DFT results

## magnesia, Pt atom occupying a Mg lattice site (PtMg), charge +2, atom: Mg with 6 O at 2.05 to 2.14 Å, 3.0 Å from the defect
r2SCAN ΔSCF results
remark: such values missed their lab check, which had only other elements; the frozen core may make Mg's shifts 10 to 20% too large
Mg 2p BE shift vs. pristine crystal: 0.81 eV
initial-state component of the magnesium 2p XPS chemical shift, referenced to the defect-free host: 0.84 eV
final-state relaxation contribution to the Mg 2p BE shift from the perfect-lattice value: -0.03 eV